Simulation summary

Task: estimate the r²SCAN result for an In atom (bonded to 5 O; 2.87 Å from the defect) at an O vacancy (charge +2; the missing O was bonded to 3 In and 1 Zn; nearest metals Zn at 1.9 Å, In at 1.9 Å, In at 2.6 Å, In at 2.9 Å and In at 3.0 Å) in amorphous In-Ga-Zn oxide (In:Ga:Zn = 3:1:2) (remark: such values missed their lab check, which had only other elements; a learned potential made the glass).
Answer: ¹¹⁵In quadrupole coupling C_Q (eQV_zz/h) -155 MHz and η$_Q$ 0.64